First-principles data

When TiCoP [Pnma, No. 62] is calculated with DFT (r2SCAN), the T_vis (daylight, 200 nm thick film) is 0.0 %, the optical reflectivity at a wavelength of 555 nm is 50 %, the plasmonic FOM (−Re ε/Im ε) at 555 nm is 0.00 and the absolute reflectance anisotropy between polarizations at 555 nm is 15 points.